Simulation summary

Calculations on P-for-Si substitution at the (211) twin boundary in C11b MoSi2 (0.85 nm² per solute atom) with GGA-PBEsol (remark: not checked against measurements) yield a solute segregation energy to the energetically preferred site from a substitutional site in bulk MoSi2 (negative if bound) of -0.39 eV.